an N dangling bond (backed by two Ga and one Al) near the interface of Si3N4 on the polar faces of Al0.25Ga0.75N, 0.9 Å into the Al0.25Ga0.75N from interface 2, the N face, (000-1), of Al0.25Ga0.75N against Si3N4, total charge 0, reaction: N-H + H′2 → N-H′ + HH′; r²SCAN (remark: one path at one site in one model; not checked against measurements); forward barrier: 2.08 eV; reverse barrier: 2.08 eV; reaction energy (final less initial state): 0.00 eV
amorphous In-Ga-Zn oxide (In:Ga:Zn = 5:1:3), O atom (of a hydroxyl; neighbours In at 2.12 Å (which has 5 O), In at 2.25 Å (6 O), In at 2.44 Å (6 O); H at 1.042 Å; 1.04 Å from the defect) at interstitial H (charge +1; as a hydroxyl; nearest metals In at 2.6 Å, In at 2.6 Å, In at 2.7 Å, In at 2.7 Å and In at 2.8 Å), 1 eV broadening, energy scale calibrated to ZnO's measured peak; LAK with a full core hole on r²SCAN geometries (remark: such values missed their lab check; a learned potential made the glass); onset of the O K-edge absorption (where the cross-section reaches 0.25 Mb): 532.47 eV; centroid of the O K-edge absorption (over 528 to 548 eV): 539.68 eV; peak energy of the O K-edge absorption (1st of 4 peaks): 533.6 eV; peak energy of the O K-edge absorption (2nd of 4 peaks): 537.9 eV; peak energy of the O K-edge absorption (3rd of 4 peaks): 540.6 eV; peak energy of the O K-edge absorption (4th of 4 peaks): 546.0 eV
gas-phase proton-transfer reaction W(CH3O)Cl4 + CH3OH → W(CH3O)2Cl3 + HCl; PBE0-D3(BJ)//ωB97X-D3(BJ) (remark: the same calculation in ωB97M-V missed its lab check on transition metals' reaction enthalpies; strong spin-orbit coupling is left out); reaction enthalpy at 298 K: -21.4 kJ/mol
gas-phase ligand exchange Nb((CH3)3CN)(N(CH3)2)3 + AlH(CH3)2 → NbH((CH3)3CN)(N(CH3)2)2 + Al(N(CH3)2)(CH3)2; PBE0-D3(BJ)//ωB97X-D3(BJ) (remark: not checked against measurements); reaction enthalpy at 298 K: -6.3 kJ/mol
Zr(NMe2)4 adsorbed on bare GaN(10-10), coverage 0.55 per nm², intact; r²SCAN+rVV10 (remark: partly dissociated, with a bond stretched by over 18%); shortest bond from adsorbate Zr to surface N: 2.24 Å; shortest bond from adsorbate N to surface Ga: 1.98 Å; largest change in Zr-N bond length on adsorption: 0.487 Å; largest change in C-N bond length on adsorption: 0.040 Å; largest change in C-H bond length on adsorption: -0.019 Å
Te-site CH3 substitutional in a freestanding trigonal-prismatic (2H) MoTe2 monolayer; HSE06 (remark: the same atoms are lower as another defect; may be a broken-symmetry spin state; such sites, shapes and spins missed their lab check); net spin moment (charge -2): 1 μB
gallium zinc oxide (amorphous, 1 Ga per 5 Zn), O atom (bonded to 1 Ga and 3 Zn; 3.34 Å from the defect) at interstitial H (charge -1; as H on metal; nearest metals Zn at 1.7 Å, Zn at 1.8 Å, Zn at 2.9 Å, Zn at 3.0 Å and Ga at 3.1 Å); r²SCAN (remark: such values missed their lab check; a learned potential made the glass; usually not the lowest form at this charge); quadrupole coupling C_Q of ¹⁷O: -2.41 MHz; field-gradient asymmetry η: 0.59
ZnO (zinc oxide), zinc-site palladium, charge +2, spin 1, about C3v symmetry, nucleus: O with 1 Pd at 2.00 Å and 3 Zn at 2.01 to 2.06 Å, 2.0 Å from the atom with the most spin, mean of 3 alike; DD-PBE0 on HSE06 geometries; isotropic ¹⁷O hyperfine coupling a: -24.4 MHz; axial ¹⁷O hyperfine coupling b (A∥ = a + 2b): -16.7 MHz; quadrupole coupling eQVzz/h of ¹⁷O: -5.91 MHz; net spin on the atom (in its Voronoi cell): 0.317 electrons
alpha-quartz silica (space group P3221, no. 154), oxygen-site carbon complexed with silicon-site arsenic, net spin 0 μB at charge -1 and 1 μB at charge -2, in a metastable form at charge -1; HSE06 + one-dimensional multiphonon theory (remark: it has rearranged away from the named sites; one charge is never the lowest (negative U); the pair isn't bound at some charges; the carrier changes its orbital on the way; from an extrapolated curve; the repulsion is overstated; such values missed their lab check badly, and real capture can be far faster); direct multiphonon capture cross-section at 300 K (electron capture at charge -1): 2e-24 cm²; direct multiphonon capture cross-section at 450 K (electron capture at charge -1): 3.7e-22 cm²; direct multiphonon capture coefficient at 300 K (electron capture at charge -1): 3.3e-17 cm³/s
otherwise clean Ge(001)-2×1 under −3.0% in-plane strain, reaction BH2* → BH* + H* (decomposition of an adsorbed fragment; the group's H moves to a surface Ge atom that is two bonds from its site, and its B atom bonds to a surface Ge atom that is bonded to its site) at the two atoms of one dimer (Ge-BH2 and Ge-H), 2.41 nm² cell; HSE06-D3(BJ)//r²SCAN+rVV10 (remark: not checked against measurements; the surface rearranged as it relaxed); reaction energy (to the product, at the best site found): -0.18 eV
adsorbed Si2H6 → adsorbed SiH3SiH2 + adsorbed H on Ni/Si-terminated NiSi(111) bearing 1.9 Me-amd ligands per nm², 1.54 nm² cell, Me-amd: N,N'-dimethylacetamidinate; rev-vdW-DF2 (remark: this method missed its lab check on clean surfaces' barriers; the layer rearranges into a higher form than its reference, and a lower one may exist; the search may have missed a lower arrangement of the layer; getting through the layer probably has a higher barrier); reverse activation barrier from the separately adsorbed products: 1.32 eV; energy of the transition state relative to the gas-phase reactant: -0.26 eV
Au(100) + 8.9 F/nm² (adsorbed on the bare surface), 1.34 nm² cell; r²SCAN+rVV10 (remark: a rebuilt layer, which a real surface needn't reach); mean Bader charge before the modification (surface Au bonded to 1 F of the added atoms): -0.05 e; mean Bader charge after the modification (surface Au bonded to 1 F of the added atoms): 0.27 e; mean length of the intact back bonds to Au before the modification (surface Au bonded to 1 F of the added atoms): 2.891 Å; mean length of the intact back bonds to Au after the modification (surface Au bonded to 1 F of the added atoms): 2.888 Å
monoclinic hafnium oxide, nitrogen interstitial complexed with hafnium-site titanium, net spin 0 μB at charge +1 and 1 μB at charge 0, in a metastable form at charge +1; DD-r²SCAN (remark: a lower electronic state was found; one charge is never the lowest (negative U); such values missed their lab check); vertical emission energy if radiative (electron capture at charge +1): 3.21 eV; vertical photoionization energy (electron release from charge 0): 5.85 eV
tetragonal (P42/nmc) Hf0.5Zr0.5O2 co-doped with 12.5 at.% Sc and 6.25 at.% Mo (cation basis), stress-free, one quasi-random Hf13Zr13Sc4Mo2O64 cell; r²SCAN+rVV10; effective coordination number of Sc: 6.7; mean bond length of Sc: 2.173 Å; effective coordination number of Hf: 6.6; mean bond length of Hf: 2.134 Å; effective coordination number of Zr: 6.8; mean bond length of Zr: 2.155 Å
TaN (space group P-62m), Mn on Ta's site, the lowest of the inequivalent sites, rich limits set by the pure elements or spontaneous vacancies, ignoring other compounds; RPBE on r²SCAN geometries (remark: not checked against measurements; may not be converged with the cell's size); solution energy (Ta-rich, Mn from bulk Mn): 1.65 eV; solution energy (N-rich, Mn from bulk Mn): -0.32 eV
monoclinic ZrO2 (space group P21/c), N on O's site next to N on O's site, in its lowest form at each charge; HSE06 (remark: the spin is unsure; not checked against measurements); relaxation volume (charge +2, Fermi level at the valence band top): 4.5 Å³; relaxation volume (charge +2, Fermi level at the conduction band bottom): 3.3 Å³
SiH2Cl2* → SiHCl2* + H* step on Si-terminated TaSi2(10-12) at a CH3O precoverage of 7.9 nm⁻², 1.53 nm² cell; harmonic transition-state theory on r²SCAN+rVV10//rev-vdW-DF2 (remark: the same calculation in rev-vdW-DF2 missed its lab check on clean surfaces' barriers; the surface itself rearranges; the layer rearranges into a lower form than its reference; an adsorbed state may be short-lived; it may split as it lands; the layer has a lower arrangement that the search missed; counts from the reactant's rearranged layer; the top may be too high, as its layer is in a higher form than the reactant's; the search may have missed a lower arrangement of the layer; may include a further rebuilding of the surface; the barrier may be too low, as DFT didn't follow the whole path); log10 of the forward rate constant in s⁻¹ (200 °C): 4.6; log10 of the forward rate constant in s⁻¹ (300 °C): 5.7; log10 of the forward rate constant in s⁻¹ (400 °C): 6.6
beta-silicon carbide, silicon-site zinc, 3C polytype, charge +1, spin 3/2, about Td symmetry, nucleus: Si with 4 C at 1.88 to 1.89 Å, 3.59 Å from the atom with the most spin, mean of 6 alike; HSE06 (remark: the isotropic part lacks core polarization); isotropic ²⁹Si hyperfine coupling a: 0.61 MHz; axial ²⁹Si hyperfine coupling b (A∥ = a + 2b): -0.12 MHz
anatase titanium dioxide (space group I41/amd, no. 141), titanium-site vanadium, charge +2, spin 1/2, about C1 symmetry, nucleus: O with 1 V at 1.91 Å and 2 Ti at 1.99 to 2.01 Å, 2.64 Å from the atom with the most spin; r²SCAN on HSE06 geometries (remark: a lower, rearranged state exists; in a test radical the isotropic part was over 25% off the all-electron value); isotropic ¹⁷O hyperfine coupling a: -11.4 MHz; axial ¹⁷O hyperfine coupling b (A∥ = a + 2b): -8.37 MHz
clean Ru(0001), S atom (bonded to C, and to Ru of the surface) of intact adsorbed COS, coverage 0.99 per nm²; PBEsol ΔSCF on r²SCAN+rVV10 geometries (remark: not checked against measurements; at best metastable, as a reacted form is lower); core-level S 2p3/2 binding-energy shift (relative to S bonded to C in gaseous COS, after adding the adsorbate-free surface's work function): -1.99 eV
Ag (silver) (space group Fm-3m, no. 225), substitutional sodium; RPBE on r²SCAN geometries (remark: not checked against measurements); solution energy (against bulk Na): -0.01 eV
a-HfO2-coated a-Al2O3, interstitial H (charge +1; 0.6 Å into the amorphous HfO2 from the interface; nearest its centre are H at 0.0 Å, O at 1.0 Å and O at 1.6 Å) in a stack; PBEsol on HSE06 geometries (remark: atoms' shifts narrowly missed their lab check; one small model of the interface; includes a wider rearrangement of the stack); initial-state O 1s binding-energy shift caused by the defect (one atom 2.8 Å from the defect's centre): 0.19 eV; initial-state Al 2p binding-energy shift caused by the defect (one atom 2.9 Å from the defect's centre): 0.09 eV; initial-state Hf 4f binding-energy shift caused by the defect (one atom 2.9 Å from the defect's centre): 0.21 eV; initial-state O 1s binding-energy shift caused by the defect (one atom 2.9 Å from the defect's centre): -0.08 eV; initial-state O 1s binding-energy shift caused by the defect (one atom 3.0 Å from the defect's centre): 0.08 eV; initial-state O 1s binding-energy shift caused by the defect (one atom 3.1 Å from the defect's centre): 0.09 eV
ordered Hf0.5Zr0.5O2 (space group Pc, no. 7), hafnium-site rhodium, net spin 1 μB at charge 0 and 0 μB at charge -1; r²SCAN (remark: this method missed its lab check); transition level above valence band (0/-1): 1.41 eV; transition level below conduction band (0/-1): 3.06 eV
β-gallium oxide, gallium-site iron complexed with oxygen-site carbon, charge +3, spin 2, on the Ga site with 6 O at a mean 2.00 Å and the O site with 3 Ga at a mean 1.87 Å, about Cs symmetry, nucleus: O with 3 Ga at 1.87 to 2.09 Å and 1 Fe at 2.15 Å, 2.15 Å from the atom with the most spin; HSE06; principal ¹⁷O hyperfine value (smallest in size): -7.81 MHz; principal ¹⁷O hyperfine value (middle in size): -9.13 MHz; principal ¹⁷O hyperfine value (largest in size): -16.6 MHz; core-polarization part of the isotropic ¹⁷O hyperfine coupling: 1.86 MHz
aqueous cleavage of the Si-O bond of Si(OH)3-OAs(OH)2 (a cluster model of arsenic-doped oxide) by H3PO4 with H3O⁺, 3 further explicit waters, etchant at 1 mol/L, its parts already together, associative path; ωB97M-V/SMD//B3LYP-D4 (remark: this method missed its lab check); electronic energy of the first transition state relative to the separated reactants (Si-O forms and H transfer): -29.9 kJ/mol; electronic energy of the intermediate relative to the separated reactants (adduct): -48.1 kJ/mol; electronic energy of the second transition state relative to the separated reactants (Si-O breaks and 2 H transfers): -14.8 kJ/mol; electronic energy of the product complex relative to the separated reactants: -61.7 kJ/mol
indium gallium oxide (amorphous, 1 In per 1 Ga), O atom (of a hydroxyl; neighbours Ga at 1.94 Å (which has 5 O), In at 2.32 Å (6 O), In at 2.59 Å (5 O); H at 0.970 Å; 0.97 Å from the defect) at interstitial H (charge -1; as a hydroxyl; nearest metals Ga at 2.3 Å, Ga at 2.6 Å, In at 2.6 Å, In at 2.9 Å and Ga at 3.1 Å); r²SCAN ΔSCF (remark: a learned potential made the glass; metals trap two of the electrons, and in HSE06 such forms are almost never as stable as charge +1; includes a lasting rearrangement of the glass; without the cell's charged background, about 0.2 eV higher per unit of positive charge); core-level O 1s binding-energy shift (relative to its element's mean in the defect-free film): 1.79 eV
gas-phase reaction TaCl4(Me-amd) → TaCl3(Me-amd) + Cl, Me-amd: N,N'-dimethylacetamidinato; a collision-limit estimate on r²SCAN-D4//PBE0-D3(BJ) (remark: not checked against measurements); log10 of an upper bound on the high-pressure rate constant in s⁻¹ (200 °C): -25.1; log10 of an upper bound on the high-pressure rate constant in s⁻¹ (300 °C): -17.7; log10 of an upper bound on the high-pressure rate constant in s⁻¹ (400 °C): -12.6
complex of one oxygen vacancy and 2 hydrogen atoms near the interface of Al2O3 on GaN(0001), 2.7 Å into the amorphous Al2O3 from interface 1, the Ga face, (0001), of GaN against Al2O3; r²SCAN (remark: one site in one model; a metastable level in HSE06; the passivant doesn't stay bonded at the defect; includes a wider rearrangement of the stack; the defect moves or rebonds away from this site; the same calculation in HSE06 missed its lab check); transition level above valence band of GaN (+4/+3): 1.87 eV
H diffusion away from the bulk at the Si-terminated PtSi(011) surface, axes b < a < c, the most weakly bound atom of an adsorbed layer of 10.1 H atoms/nm² (8 per cell), with the others left on the surface, from its most stable site up to 2.37 Å deep to that on the surface; rev-vdW-DF2 (remark: not checked against measurements); overall barrier (without zero-point energy): 0.22 eV; zero-point correction to the barrier: 0.01 eV; rate prefactor (300 °C): 7e+12 s⁻¹
hydroxylated alpha-phase Al2O3 (0001) with 15.3 × 10¹⁴ bridging OH groups per cm², C atom (in C4H10AlO4; bonded to H, O and 2 C) of the adsorbed product of the step O-AlMe(OiPr)* + O3 → O-Al(OiPr)(OOOMe)* (earlier: AlMe2(OiPr) monomer binds at O-H and loses Me as CH4), coverage 0.73 per nm²; HSE06 ΔSCF on r²SCAN+rVV10 geometries (remark: not checked against measurements; the product may have lower forms); core-level C 1s binding-energy shift (relative to C bonded to H, O and 2 C in gaseous AlMe2(OiPr)): -1.74 eV
Se-doped cubic BN (F-43m) with 1.56% of the N sites substituted (1.3×10²¹ cm⁻³), periodic array of neutral dopants, at the undoped r2SCAN lattice, no spin-orbit coupling; LAK on r²SCAN geometries (remark: the same calculation in HSE06 missed its lab check); optical effective mass (undoped host with as many electrons in rigid bands): 0.426 m_e; unscreened plasma energy (undoped host with as many electrons in rigid bands): 2.07 eV
bare tetragonal SrTiO3(001), TiO2-ended, ordered monolayer of the carboxylic acid C9H18O2 (R-COOH → RCOO* + H*, R = octyl, H* on a surface anion), 3.3 molecules per nm², 1 per cell; r²SCAN+rVV10 on rev-vdW-DF2 geometries (remark: not checked against measurements); reaction energy per molecule (from the uncoated surface and the gas, negative if favourable): -2.99 eV